{"compound": "ordered Cd0.75Hg0.25Se", "space_group": "#38", "method": "mBEEF", "atomic volume [Å^3/atom]": 29.4}